[r2SCAN+rVV10//rev-vdW-DF2] the reaction Ru(CH3C(CH2)CHC(CH2)CH2)* → Ru* + CH3C(CH2)CHC(CH2)CH2* on Ru(10-15) (remark: the same calculation in rev-vdW-DF2 missed its lab check; an earlier saddle may be higher; no saddle, and the path may rise further): maximum energy along the proposed reaction path, relative to the adsorbed reactant = 0.55 eV
[RPBE//rev-vdW-DF2] scission of surface-bound Mo(PF2)(PF3)3 into surface-bound Mo(PF2)(PF3)2 and PF3 on Mo(110) (remark: no saddle, as the path falls straight to the products): maximum energy along the proposed reaction path, relative to the adsorbed reactant = 0.00 eV